triclinic Cu3AgN4C4O4 [P-1, triclinic] was studied in TM (remark: doubtful: it includes the strain energy of another functional's geometry), where its energy of mixing ΔE_mix (reference states: AgNCO and CuNCO, both in space group Cmcm) equals -2.187 meV atom⁻¹.